| Crystal | Symmetry | Case | measured | Method | Remark | Result |
|---|---|---|---|---|---|---|
| orthorhombic Sc2Ru3In | Cmmm, #65 | (100) surface plane, t_film = 8.8 Å | - | MS-B86bl | - | electronic DOS in a window of about ±0.2 eV centered on the Fermi energy 1.019 states/eV per atom |
| trigonal Cs2PuCl6 | P-3m1, #164 | Se_Cl defect, 1-in-18 replacement | - | MS1 | - | net spin magnetic moment per cell 11 μ_B |
| monoclinic CdSnO3 | P21/m, #11 | (010) surface plane, t_film = 9.8 Å | - | DFT-PBEsol | - | surface formation energy 1.11 J/m2 |
| monoclinic Fe2CuCo2Pt4 | C2/m, #12 | - | - | GAM | - | electronic DOS in a window of about ±0.4 eV centered on the Fermi energy 0.883 states/eV per atom; spin polarization near E_F -64.26 %; largest local magnetic moment (spin contribution) 3.052 μ_B |
| tetragonal SnGe4 | I41/a, #88 | (101) surface plane, 9.9-Å-thick slab passivated with hydrogen | - | DFT-PBEsol | - | calculated VBM–CBM gap 0.88 eV |
| orthorhombic Zr2ZnAl | Amm2, #38 | - | - | BEEF-vdW | - | calculated VBM–CBM gap 0.00 eV |
| tetragonal W2Cr | I4/mmm, #139 | - | - | DFT-HSE06 | doubtful: it includes the strain energy of another functional's geometry | formation enthalpy 0.38 eV per atom |
| cubic Se | Pm-3m, #221 | (111) surface plane, t_film = 6.4 Å | Se (P3121): mean surface energy 0.291 J/m² (sessile drop) | r²SCAN+D3(BJ)-ATM | - | surface formation energy 0.83 J/m2 |
| cubic HfAu2Zn | Fm-3m, #225 | - | - | DFT (LDA) | - | V/N 16.5 Å3/atom |
| orthorhombic SrNiRuGe2 | F222, #22 | - | - | rev-vdW-DF2 | - | electronic DOS in a window of about ±0.4 eV centered on the Fermi energy 0.452 states/eV per atom |
| FeB | Pnma | (001) surface, 4.0 Å film | FeB (Pnma): work function 3.6 eV | WC | - | vacuum work function 4.87 eV |
| monoclinic Cd2Zn3SSe4 | C2, #5 | neutral V_Se defect (next to 1 Cd and 3 Zn), supercell size: 40 atoms | - | DFT-HSE06 | - | calculated largest gap near E_F 1.898 eV; calculated energy of the lowest unoccupied state relative to the highest occupied state 1.898 eV |
| tetragonal Ti8Al | I4/mmm, #139 | (001) surface plane, t_film = 5.9 Å | - | DFT-r2SCAN | - | electronic DOS in a window of about ±0.2 eV centered on the Fermi energy 1.256 states/eV per atom |
| NpAs | Fm-3m | (001) surface, 11.4 Å film | - | PBEsol+SOC | - | surface formation energy 1.06 J/m2 |
| orthorhombic ZnSiO3 | Pnc2, #30 | (010) surface plane, t_film = 7.2 Å | - | DFT-HSE06 | - | calculated VBM–CBM gap 4.57 eV |
| L21 MnPd2In | - | (110) surface plane, t_film = 6.7 Å | - | DFT-HSE06 | - | electronic DOS in a window of about ±0.2 eV centered on the Fermi energy 0.407 states/eV per atom; largest local magnetic moment (spin contribution) 4.621 μ_B |